DFT results

Crystal	Symmetry	Case	Functional	Remark	Result
amorphous oxide with a metal composition of In:Ga:Zn = 2:3:1	-	O atom (neighbours Ga at 1.84 Å (which has 4 O), Ga at 1.85 Å (4 O), In at 2.16 Å (4 O); 2.43 Å from the defect) at an O vacancy (charge +1; the missing O was bonded to 2 In and 1 Ga; nearest metals In at 2.3 Å, In at 2.4 Å, Ga at 2.9 Å, In at 3.0 Å and Zn at 3.4 Å)	LAK on r2SCAN geometries	a learned potential made the glass; it may ionize in a larger cell; this form is never the stable one in HSE06	Ns↑ − Ns↓ in the atom's PAW sphere 0.013 electrons; p component of the local spin magnetization in the PAW sphere 0.040 electrons
amorphous oxide with a metal composition of In:Ga:Zn = 1:3:6	-	Zn atom (bonded to 4 O; 3.37 Å from the defect) at an O vacancy holding one H (charge -1; as H on metal; the missing O was bonded to 1 In, 1 Ga and 1 Zn; nearest metals Ga at 2.1 Å, Zn at 2.3 Å, Zn at 3.1 Å, In at 3.4 Å and Zn at 3.5 Å)	LAK on r2SCAN geometries	such values missed their lab check; a learned potential made the glass; it may ionize in a larger cell; metals trap two of the electrons, and in HSE06 such forms are almost never as stable as charge +1	electric quadrupole interaction constant C_Q(⁶⁷Zn) -14.1 MHz
Au	Fm-3m	antimony on a gold site at a coherent twin boundary (CTB) on (111)	r2SCAN (VASP)	-	relaxation volume far from the fault 7.2 Å3
bare Ru(0001)	-	reaction MoO2Cl2 → MoO2Cl* + Cl* at a full inhibitor layer of aniline (bound by aniline → C6H6N* + ½ H2; 1.9 per nm²), less one molecule per cell,, 1.57 nm² cell, gas at 10 Pa	transition-state theory on optB88-vdW//r2SCAN+rVV10	not checked against measurements; an upper limit; with estimated vibrations	log10 of the reactive sticking coefficient at 400 °C 0.0